Simulation summary

Compound  Space group  Case  Method  Remark  Result
TiV5Sb2  P-4m2  -  HSEsol  -  DOS within ~0.2 eV of EF 0.504 states/eV per atom
FrAg4Br5  Immm  -  mBEEF  -  ΔEf -0.73 eV per atom
Ca6SeS4  C2/m  -  PBEsol  -  transverse wave speed cT in a polycrystalline solid 3.542 km s⁻¹; Debye characteristic temperature from elastic data 400.5 K
NiCu2Al  P4/mmm  -  r2SCAN  -  bulk resistivity at room temperature 7.0 μΩ cm
Nb2CSi  Pmm2  -  HSE06  -  lowest zone-centre optic mode frequency (negative when imaginary) 121.2 cm-1
CaB2SiO6  R-3  -  HSE06  -  calculated band gap Eg 7.82 eV
LaPtIn3  I4mm  -  PET-OMAD-S (machine-learned potential)  doubtful: it relaxed to a cell whose proportions differ from the given one's by over 8%  cell volume per atom 24.2 Å3/atom
WTiSiGe3  Cm  -  PBEsol  -  lowest zone-centre optic mode frequency (negative when imaginary) 143.1 cm-1; total EPC strength λ 0.257; electronic mean free path at T = 300 K 11.52 nm
Ag4AuSn  C2  -3.6% uniaxial strain along [001], other dimensions held  PBEsol  without LO-TO splitting  highest optical phonon frequency at Γ 188 cm-1
LaAlS2  P2_1/m  -  r2SCAN  -  ΔEf -1.68 eV per atom
La6IrO12  R-3  -  r2SCANh  -  cell volume per atom 15.9 Å3/atom
MgZn3Se4  P-43m  -  LDA  -  ΔEf -0.79 eV per atom